Simulation summary

We ran r²SCAN on monoclinic Cd₃O₂F₂ (No. 14) and found that its EFG tensor eigenvalue V_zz for O is -2.71 ×10²¹ V/m², its O-site field-gradient asymmetry parameter is 0.42, its modulus of the oxygen nuclear quadrupole coupling e²Qq/h is 1.68 MHz, its frequency of the uppermost O NQR line is 0.487 MHz, its EFG tensor eigenvalue V_zz for F is -2.93 ×10²¹ V/m² and its F-site field-gradient asymmetry parameter is 0.90.
When monoclinic CoNiCa₂Si₄O₁₂ (No. 5) is calculated with r²SCAN+U, the average Bader charge of Ca is 1.64 e, the average Bader charge of Ni is 1.40 e, the average Bader charge of Co is 1.46 e, the average Bader charge of Si is 3.32 e and the average Bader charge of O is -1.62 e.
We ran r²SCAN on Ag2CuRhF6 (P21/c) and found that its n-type DOS effective mass is 0.49 m₀, its conduction band effective density of states N_c at 300 K is 8.7e+18 cm⁻³, its energy offset of the second conduction band from the first is 0.25 eV, its hole effective mass m_h* is 2.7 m₀, its m*_DOS,h is 11 m₀ and its valence band effective density of states N_v at 300 K is 9.6e+20 cm⁻³.
We ran r²SCAN on MnFe2ZnC (P4/mmm) and found that its electronic density of states at the Fermi level N(E_F) is 0.50 per eV per atom.